When ordered Ta3Se0.5S0.5 (P4mm, No. 99) is calculated with r2SCAN+D4, the formation energy is -0.47 eV per atom.

When MgHf3Zn2Al18 intermetallic (Pmm2, No. 25) is calculated with r2SCAN, the formation energy is -0.20 eV per atom.